Calculations on an N atom (bonded to O, and to 3 Cu of the surface) of intact adsorbed NO on bare Cu(111) (coverage 1.14 per nm²) with RPBE ΔSCF on r²SCAN+rVV10 geometries yield an EB(N 1s) (EF = 0, calibrated to one experimental line) of 399.27 eV.